Computed values

trigonal Ni₂Al₃ (space group P3̄m1, no. 164), free-standing 2.84 nm thick (10-10) film, 25 atomic layers, both faces Al-terminated, 300 K, current along [1-210] / r2SCAN (remark: not checked against measurements) / width-normalised Sharvin conductance G_Sh/W 19.0 G₀/nm / area-normalized ballistic conductance 0.519 ×10¹⁵ S/m² / ballistic G/A as a fraction of the bulk value 0.912 / σ/σ_bulk (same constant τ) 0.773